Calculations on CrPt2 in No. 71 (cell parameters taken from NbPt2) with DFT (r2SCAN) yield a magnetic moment per atom of 1.00 Bohr magnetons per atom. With DFT (r2SCAN), we obtain for Mo2W2PdPt7 in No. 25 (-0.75% (001) biaxial strain) an atomic volume of 15.0 Å³ per atom. With PBEsol+DMFT, we obtain for Fe9Al2Pt in No. 164 a largest screened d-shell local moment in the paramagnetic phase of 1.824 μ_B, a max. d-shell μ_inst of 2.382 μ_B and a quasi-particle mass in units of the bare band mass of 4.651. Calculations on IrRhPt4Al8 in No. 10 with PET-OMat-S (machine-learned potential) yield a bulk modulus B0 of 163 GPa.